Simulation summary

Formula  Method  Remark  Result  measured
β-Ga2O3/β-Al0.25In0.25Ga1.5O3 heterostructure, (001) orientation, at the in-plane lattice constant of β-Ga2O3  a dielectric-dependent hybrid with spin–orbit coupling  -  conduction band offset E_c(second layer) − E_c(first layer) 0.00262 eV; calculated band gap E_g of the first layer 5.04 eV; calculated band gap E_g of the second layer 5.04 eV  -
Hg0.4375Mg0.5625Se/Hg0.4375Zn0.5625Te on ZnTe(001)  HSE06 with spin–orbit coupling  -  conduction band offset E_c(second layer) − E_c(first layer) 0.451 eV; valence band offset E_v(first layer) − E_v(second layer) -1.16 eV; calculated band gap E_g of the first layer 1.54 eV; calculated band gap E_g of the second layer 0.831 eV  -
PbSnO3/Na0.5K0.5SbO3 heterostructure, (001) orientation, at the in-plane lattice constant of KTaO3  a dielectric-dependent hybrid with spin–orbit coupling  this method failed a lab check: barrier for electrons  conduction band offset E_c(second layer) − E_c(first layer) -2.16 eV  -
Ga0.875In0.125As/Ga0.5Al0.5As heterostructure, (001) orientation, at the in-plane lattice constant of GaAs  HSE06 with spin–orbit coupling  -  conduction band offset E_c(second layer) − E_c(first layer) 0.519 eV; valence band offset E_v(first layer) − E_v(second layer) 0.348 eV; calculated band gap E_g of the first layer 1.09 eV; calculated band gap E_g of the second layer 1.96 eV  -
In0.375Ga0.625As0.0625Sb0.9375/In0.0625Al0.25Ga0.6875Sb heterostructure, (001) orientation, at the in-plane lattice constant of In0.125Al0.875Sb  HSE06 with spin–orbit coupling  -  conduction band offset E_c(second layer) − E_c(first layer) 0.353 eV; valence band offset E_v(first layer) − E_v(second layer) 0.0938 eV; calculated band gap E_g of the first layer 0.246 eV; calculated band gap E_g of the second layer 0.693 eV  -
In0.125Ga0.875As0.125Sb0.875/In0.1875Al0.5625Ga0.25Sb heterostructure, (001) orientation, at the in-plane lattice constant of GaSb  HSE06 with spin–orbit coupling  -  conduction band offset E_c(second layer) − E_c(first layer) 0.627 eV; valence band offset E_v(first layer) − E_v(second layer) 0.152 eV; calculated band gap E_g of the first layer 0.404 eV; calculated band gap E_g of the second layer 1.18 eV  -
In0.625Ga0.375As0.5625P0.4375/In0.25Al0.6875Ga0.0625As heterostructure, (001) orientation, at the in-plane lattice constant of InP  HSE06 with spin–orbit coupling  -  conduction band offset E_c(second layer) − E_c(first layer) 0.633 eV; valence band offset E_v(first layer) − E_v(second layer) 0.151 eV; calculated band gap E_g of the first layer 0.915 eV; calculated band gap E_g of the second layer 1.70 eV  -
Si/Ge on Si0.25Ge0.75(001)  HSE06 with spin–orbit coupling  -  conduction band offset E_c(second layer) − E_c(first layer) 0.727 eV; valence band offset E_v(first layer) − E_v(second layer) -0.651 eV; calculated band gap E_g of the first layer 0.627 eV; calculated band gap E_g of the second layer 0.704 eV  the interface of Ge with Si: valence band offset 0.78 eV (Ge's edge is the higher, unstrained, derived from SiGe alloys assuming core levels as reference, spatially resolved EELS); the interface of Si with Ge: conduction band offset 0.23 eV (in size, 298 K, n-Ge on p-Si heterojunction, capacitance-voltage)
In0.5Al0.1875Ga0.3125As/In0.1875Al0.8125As0.8125Sb0.1875 heterostructure, (001) orientation, at the in-plane lattice constant of InP  HSE06 with spin–orbit coupling  -  conduction band offset E_c(second layer) − E_c(first layer) 0.670 eV; valence band offset E_v(first layer) − E_v(second layer) 0.0892 eV; calculated band gap E_g of the first layer 0.931 eV; calculated band gap E_g of the second layer 1.69 eV  -
Ga0.6875In0.3125N/In0.375Al0.1875Ga0.4375N heterostructure, (10−10) orientation, at the in-plane lattice constant of In0.0625Ga0.9375N  HSE06 with spin–orbit coupling  -  conduction band offset E_c(second layer) − E_c(first layer) 0.0519 eV; calculated band gap E_g of the first layer 2.10 eV; calculated band gap E_g of the second layer 2.36 eV  -
InSb0.0625As0.9375/AlSb0.5As0.5 heterostructure, (001) orientation, at the in-plane lattice constant of GaSb  HSE06 with spin–orbit coupling  -  conduction band offset E_c(second layer) − E_c(first layer) 1.06 eV; valence band offset E_v(first layer) − E_v(second layer) 0.0472 eV; calculated band gap E_g of the first layer 0.208 eV; calculated band gap E_g of the second layer 1.32 eV  -
In0.125Ga0.875As0.125Sb0.875/Al0.5625In0.4375Sb heterostructure, (001) orientation, at the in-plane lattice constant of GaSb  HSE06 with spin–orbit coupling  -  conduction band offset E_c(second layer) − E_c(first layer) 0.641 eV; valence band offset E_v(first layer) − E_v(second layer) 0.0928 eV; calculated band gap E_g of the first layer 0.404 eV; calculated band gap E_g of the second layer 1.14 eV  -
In0.375Ga0.625As/In0.75Ga0.25P on In0.375Ga0.625As(001)  HSE06 with spin–orbit coupling  -  conduction band offset E_c(second layer) − E_c(first layer) 0.321 eV; valence band offset E_v(first layer) − E_v(second layer) 0.425 eV; calculated band gap E_g of the first layer 0.743 eV; calculated band gap E_g of the second layer 1.49 eV  -
GaP0.5As0.5/Zn0.75Mg0.25S0.625Se0.375 heterostructure, (110) orientation, at the in-plane lattice constant of GaP0.5As0.5  HSE06 with spin–orbit coupling  this method failed a lab check: barrier for electrons  conduction band offset E_c(second layer) − E_c(first layer) -0.254 eV  -
Ga0.5625In0.4375As/Ga0.5625Al0.4375As heterostructure, (110) orientation, at the in-plane lattice constant of GaAs  HSE06 with spin–orbit coupling  -  conduction band offset E_c(second layer) − E_c(first layer) 0.656 eV; valence band offset E_v(first layer) − E_v(second layer) 0.462 eV; calculated band gap E_g of the first layer 0.804 eV; calculated band gap E_g of the second layer 1.92 eV  -
GaSb0.75As0.25/Al0.625In0.375As heterostructure, (001) orientation, at the in-plane lattice constant of InP  HSE06 with spin–orbit coupling  -  conduction band offset E_c(second layer) − E_c(first layer) 0.0354 eV; valence band offset E_v(first layer) − E_v(second layer) 0.942 eV; calculated band gap E_g of the first layer 0.634 eV; calculated band gap E_g of the second layer 1.61 eV  -
Hg0.6875Zn0.3125Se0.125Te0.875/Hg0.375Cd0.625S0.25Te0.75 heterostructure, (001) orientation, at the in-plane lattice constant of CdTe  HSE06 with spin–orbit coupling  -  conduction band offset E_c(second layer) − E_c(first layer) 0.211 eV; valence band offset E_v(first layer) − E_v(second layer) 0.215 eV; calculated band gap E_g of the first layer 0.0683 eV; calculated band gap E_g of the second layer 0.495 eV  -
Ga0.8125Al0.1875N/Ga0.25Al0.75N heterostructure, (10−10) orientation, at the in-plane lattice constant of Ga0.25Al0.75N  HSE06 with spin–orbit coupling  -  conduction band offset E_c(second layer) − E_c(first layer) 0.633 eV; calculated band gap E_g of the first layer 3.79 eV; calculated band gap E_g of the second layer 4.93 eV  -
Cd0.5Zn0.5Te/MgTe heterostructure, (001) orientation, at the in-plane lattice constant of Cd0.5Zn0.5Te  HSE06 with spin–orbit coupling  -  conduction band offset E_c(second layer) − E_c(first layer) 0.762 eV; valence band offset E_v(first layer) − E_v(second layer) 0.704 eV; calculated band gap E_g of the first layer 1.56 eV; calculated band gap E_g of the second layer 3.02 eV  -
Ga0.25In0.75As/Ga0.4375In0.5625As heterostructure, (001) orientation, at the in-plane lattice constant of InP  HSE06 with spin–orbit coupling  -  conduction band offset E_c(second layer) − E_c(first layer) 0.0977 eV; valence band offset E_v(first layer) − E_v(second layer) 0.0549 eV; calculated band gap E_g of the first layer 0.448 eV; calculated band gap E_g of the second layer 0.601 eV  -
In0.6875Ga0.3125As/AlAs0.375Sb0.625 on In0.75Al0.25As(001)  HSE06 with spin–orbit coupling  -  conduction band offset E_c(second layer) − E_c(first layer) 1.10 eV; valence band offset E_v(first layer) − E_v(second layer) -0.0220 eV; calculated band gap E_g of the first layer 0.405 eV; calculated band gap E_g of the second layer 1.48 eV  -
Ge0.59375Si0.40625/Ge0.6875Si0.3125 heterostructure, (001) orientation, at the in-plane lattice constant of Si  HSE06 with spin–orbit coupling  -  conduction band offset E_c(second layer) − E_c(first layer) 0.0348 eV; valence band offset E_v(first layer) − E_v(second layer) -0.0973 eV; calculated band gap E_g of the first layer 0.713 eV; calculated band gap E_g of the second layer 0.651 eV  -
Zn0.3125Cd0.6875Se/Zn0.375Mg0.625Se on InP(001)  HSE06 with spin–orbit coupling  -  conduction band offset E_c(second layer) − E_c(first layer) 0.816 eV; valence band offset E_v(first layer) − E_v(second layer) 0.536 eV; calculated band gap E_g of the first layer 1.56 eV; calculated band gap E_g of the second layer 2.91 eV  -
Cd0.3125Hg0.6875Te/MgTe0.25Se0.75 heterostructure, (001) orientation, at the in-plane lattice constant of Zn0.5625Cd0.4375Te  HSE06 with spin–orbit coupling  a layer has next to no gap  conduction band offset E_c(second layer) − E_c(first layer) 1.39 eV; valence band offset E_v(first layer) − E_v(second layer) 1.33 eV; calculated band gap E_g of the first layer 0.0457 eV; calculated band gap E_g of the second layer 2.76 eV  -
β-Ga2O3/β-In0.5Al1.5O3 heterostructure, (010) orientation, at the in-plane lattice constant of β-Al0.5Ga1.5O3  a dielectric-dependent hybrid with spin–orbit coupling  -  conduction band offset E_c(second layer) − E_c(first layer) 0.779 eV; calculated band gap E_g of the first layer 5.16 eV; calculated band gap E_g of the second layer 6.15 eV  -
β-Ga1.5Al0.5O3/β-Al1.5In0.25Ga0.25O3 heterostructure, (−201) orientation, at the in-plane lattice constant of β-AlGaO3  a dielectric-dependent hybrid with spin–orbit coupling  -  conduction band offset E_c(second layer) − E_c(first layer) 0.648 eV; calculated band gap E_g of the first layer 5.65 eV; calculated band gap E_g of the second layer 6.39 eV  -
Ga0.8125Al0.1875N/Ga0.1875Al0.8125N heterostructure, (0001) orientation, at the in-plane lattice constant of Ga0.8125Al0.1875N  HSE06 with spin–orbit coupling  -  conduction band offset E_c(second layer) − E_c(first layer) 0.815 eV; calculated band gap E_g of the first layer 3.60 eV; calculated band gap E_g of the second layer 4.77 eV  -
β-Ga2O3/β-Al0.75Ga1.25O3 on β-Ga2O3(001)  a dielectric-dependent hybrid with spin–orbit coupling  -  conduction band offset E_c(second layer) − E_c(first layer) 0.633 eV; calculated band gap E_g of the first layer 5.04 eV; calculated band gap E_g of the second layer 5.71 eV  -
Ge/Al0.8125Ga0.1875As0.8125Sb0.1875 heterostructure, (110) orientation, at the in-plane lattice constant of GaAs  HSE06 with spin–orbit coupling  this method failed a lab check: barrier for electrons  conduction band offset E_c(second layer) − E_c(first layer) 0.0183 eV  -
InSb0.0625As0.9375/Ga0.75Al0.25Sb heterostructure, (001) orientation, at the in-plane lattice constant of GaSb  HSE06 with spin–orbit coupling  -  conduction band offset E_c(second layer) − E_c(first layer) 1.08 eV; valence band offset E_v(first layer) − E_v(second layer) -0.411 eV; calculated band gap E_g of the first layer 0.208 eV; calculated band gap E_g of the second layer 0.880 eV  -
Ga0.4375In0.5625As/Al0.625Ga0.375As0.4375Sb0.5625 heterostructure, (001) orientation, at the in-plane lattice constant of In0.375Al0.625As  HSE06 with spin–orbit coupling  -  conduction band offset E_c(second layer) − E_c(first layer) 0.965 eV; valence band offset E_v(first layer) − E_v(second layer) -0.215 eV; calculated band gap E_g of the first layer 0.625 eV; calculated band gap E_g of the second layer 1.38 eV  -
In0.375Ga0.625As0.8125P0.1875/Ga0.6875Al0.3125As heterostructure, (001) orientation, at the in-plane lattice constant of GaAs  HSE06 with spin–orbit coupling  -  conduction band offset E_c(second layer) − E_c(first layer) 0.465 eV; valence band offset E_v(first layer) − E_v(second layer) 0.215 eV; calculated band gap E_g of the first layer 1.04 eV; calculated band gap E_g of the second layer 1.72 eV  -